DFT results

We ran PET-MAD-S 1.6 (machine-learned potential) on LiBi$_{2}$NbO$_{6}$ (lithium bismuth niobium oxide) in R3 (ordered R3 structure with 50% unlike-atom pairs) and found that its energy measured from that of the R3 ordering with an unlike-pair fraction of 71% is 17.65 meV/atom. We ran PBEsol on SrLa$_{2}$SnO$_{6}$ (strontium lanthanum tin oxide) in R3 (ordered R3 structure with 62% unlike-atom pairs) (remark: doubtful: a label or description may not fit the structure that was computed) and found that its energy measured from that of the R3 ordering with an unlike-pair fraction of 71% is -11.07 meV/atom.